{"formula": "GaCuTeSe", "sg": "I2_12_12_1, No. 24", "case": "Mo_Cu center", "xc": "the study of a defect (r2SCAN+rVV10, along one configuration coordinate)", "full width at half-maximum (FWHM) of the defect-related PL band at 300 K [eV]": 0.17}
{"formula": "Sn3Na2I8", "sg": "C2/m, No. 12", "xc": "r2SCAN+rVV10", "remark": "with most of the surface rearranged", "equilibrium crystal shape (ECS) elongation": 1.044, "Wulff shape flatness": 1.44, "fractional area of the dominant set of symmetry-equivalent faces on the Wulff polyhedron [%]": 21, "average surface energy γ_avg of the Wulff particle [J/m^2]": 0.17, "formation energy ΔEf for a 5 nm crystallite [eV atom⁻¹]": -0.730, "sphericity (Wulff construction)": 0.92}
{"formula": "Ca3Fe2Re2O12", "sg": "P1", "xc": "r2SCAN+U", "V/N [Å³/atom]": 11.9}
{"formula": "Nb5S2", "sg": "I4/mmm, No. 139", "xc": "rev-vdW-DF2", "theoretical density [g cm⁻³]": 7.38, "formation energy ΔEcp relative to the most competing phases [meV per atom]": 45, "density of states at the Fermi level [per eV per atom]": 0.76}
{"formula": "CdLiBO3(001)", "sg": "P-1, No. 2", "xc": "band alignment in G0W0 (on r2SCAN's bands)", "IP (G0W0) [eV]": 7.77, "electron affinity χ of the lowest-energy surface from G_0W_0 [eV]": 2.59}
{"formula": "Cu3La(101)", "sg": "Pnma, No. 62", "xc": "the study of adsorption in HSE06 (starting from r2SCAN's structures)", "hydrogen adsorption energy calculated with the HSE06 hybrid functional [eV]": -0.481}
{"formula": "IrAl2O6", "sg": "P4_2/mnm, No. 136", "xc": "r2SCAN+rVV10", "V/N [Å³/atom]": 9.4}
{"formula": "V9Te8(110)", "sg": "P1, No. 1", "xc": "r²SCAN", "remark": "may be polar", "γ_surf [J/m^2]": 0.39}
{"formula": "GaTlTe2", "sg": "I4/mcm, No. 140", "xc": "r2SCAN+rVV10", "theoretical density [g cm⁻³]": 7.18, "formation energy ΔEcp relative to the most competing phases [meV per atom]": -75, "cohesive energy per atom [eV atom⁻¹]": 3.04}
{"formula": "Al2TeS2", "sg": "I4_1md, No. 109", "xc": "r²SCAN", "theoretical density [g cm⁻³]": 3.17, "formation energy ΔEcp relative to the most competing phases [meV per atom]": -18, "cohesive energy per atom [eV atom⁻¹]": 4.11}
{"formula": "NiHo2Si3(010)", "sg": "Fmmm, No. 69", "xc": "the study of adsorption in HSE06 (starting from r2SCAN's structures)", "energy of adsorption of CH3 from the Heyd–Scuseria–Ernzerhof (HSE06) functional [eV]": -0.15}
{"formula": "CsCl-type AuTm", "sg": "Pm-3m, No. 221", "xc": "r²SCAN", "G [GPa]": 38, "tensile modulus [GPa]": 103}
{"formula": "Ni2BaSi", "sg": "Pmmn, No. 59", "xc": "r²SCAN", "bulk modulus B0 [GPa]": 70}
{"formula": "Sn2Bi2S5", "sg": "Pnma, No. 62", "xc": "r2SCAN+rVV10", "V/N [Å³/atom]": 25.0}
{"formula": "KHgNO3Cl2(0001)", "sg": "P6_3/mmc, No. 194", "xc": "HSE06, with the vacuum from r2SCAN+rVV10", "ionisation potential at the HSE06 level [eV]": 7.46, "HSE06 electron affinity of the most stable surface [eV]": 2.56}
{"formula": "NaNdC2O6", "sg": "Pmc2_1, No. 26", "xc": "r²SCAN", "theoretical density [g cm⁻³]": 4.15, "formation energy ΔEcp relative to the most competing phases [meV per atom]": -28}
{"formula": "Bi2WO6", "sg": "Aea2", "xc": "r2SCAN+rVV10", "CB to CB+1 separation ΔE at the CBM k-point [eV]": 1.06, "minimum VB1–VB2 splitting over states near the VBM [eV]": 0.15, "hole effective mass in the lightest direction [m_e]": 2.26, "largest principal effective mass of holes [m_e]": 6.87, "energy separation between the VBM and the opposite-spin valence band edge [eV]": 0.00, "splitting between the top two valence bands at the VBM [eV]": 0.43}
{"formula": "SnBrCl", "sg": "Pnma, No. 62", "xc": "r2SCAN+rVV10", "V/N [Å³/atom]": 28.4}
{"formula": "Sn5Ba3(110)", "sg": "Cmcm, No. 63", "xc": "PBEsol", "vacuum work function [eV]": 3.00}
{"formula": "Mn7LaO12", "sg": "Im-3, No. 204", "xc": "r²SCAN", "V/N [Å³/atom]": 10.4}
{"formula": "CeCa2O4", "sg": "Pbam, No. 55", "xc": "r²SCAN", "theoretical density [g cm⁻³]": 4.66, "formation energy ΔEcp relative to the most competing phases [meV per atom]": 39, "cohesive energy per atom [eV atom⁻¹]": 6.18}
{"formula": "TaZn2N3", "sg": "Cmc2_1, No. 36", "xc": "r2SCAN (on a learned potential's structures, which DFT didn't relax again where its forces were small, with any size correction from that potential's own relaxations)", "diffusion barrier of interstitial copper along the most favourable path [eV]": 0.246}
{"formula": "ε-FeSi", "sg": "P213", "case": "compare: elements", "xc": "PBEsol", "V_PBEsol [Å³/atom]": 10.67, "E_form at the PBEsol level [eV atom⁻¹]": -0.625, "maximum local magnetic moment (PBEsol) [μ_B]": 0.00, "experimental value": "formation enthalpy = -19.2 kcal/mol (298 K, listed as formation energy)"}
{"formula": "inverse spinel In2MgO4", "sg": "Imma, No. 74", "xc": "G0W0@r2SCAN", "calculated Eg,dir − Eg (G0W0, no excitonic effects) [eV]": 0.00}